Simulation summary

## Sr3PdAs2 in Pnma, interstitial C
the study of a defect (r2SCAN+rVV10, against HSE06's band edges) results
defect's formation energy in mid-gap, under the growth that favours it: 2.88 eV
interstitial's formation energy in mid-gap, from its element: 2.88 eV

## Si2BP in I-42d, #122, (100) slab
r²SCAN results
surface energy: 1.73 J/m²

## Ce2FeIr3 intermetallic in R-3m, #166
r²SCAN results
magnetic moment: 0.33 μB per atom

## Rb2Ca6Si4O15 in P2/c, #13
r²SCAN results
volume: 13.3 Å³ per atom

## indium gallium telluride InGaTe3 in Cc, #9
r2SCAN+rVV10 results
density: 5.62 g/cm³
energy above competing phases: 3 meV/atom
cohesive energy: 3.04 eV/atom

## YHf3N in Pm-3m
r²SCAN results
formation energy: -0.56 eV per atom

## Ag2CdSiTe3Se in P1, #1
r²SCAN results
bulk modulus: 44 GPa

## magnesium vanadium oxide MgV2O5 in Pmmn, #59
r2SCAN+U results
density: 3.70 g/cm³

## Hg2CdSe2S in P3m1, #156
the study of doping limits (r2SCAN+rVV10, against HSE06's band edges) results
p-type doping limit above the valence-band top: -0.16 eV
n-type doping limit below the conduction-band bottom: -0.73 eV
lower doping limit: -0.73 eV

## Zr6FeBi2 intermetallic in P-62m, #189
r²SCAN results
largest atomic moment: 2.08 μB
magnetisation: 0.00 T
size of the spin polarisation at Fermi level: 0.00 %
lead of parallel spins over the best other order: -6 meV per magnetic atom

## scandium zirconium oxide Sc4ZrO in C2/c, #15
r²SCAN results
remark: the magnetic order is undecided
largest atomic moment: 0.15 μB
magnetisation: 0.00 T
size of the spin polarisation at Fermi level: 0.00 %
lead of parallel spins over the best other order: -4 meV per magnetic atom

## potassium silver selenide KAgSe in P4/nmm, #129
HSE06 results
formation energy: -0.78 eV per atom